According to DD-RSH-CAM, a substitutional Pd impurity at the Sb site in orthorhombic Sb2S3 (4c Wyckoff site, 5 S neighbors, mean distance 2.70 Å) has a minimum Pd–S interatomic distance in charge state +1 of 2.26 Å, a Δr(Pd) from the lattice site, q = +1 of 0.36 Å, a minimum Pd–S interatomic distance in charge state 0 of 2.39 Å, a Δr(Pd) from the lattice site, q = 0 of 0.35 Å, a minimum Pd–S interatomic distance in charge state -1 of 2.38 Å and a Δr(Pd) from the lattice site, q = -1 of 0.19 Å.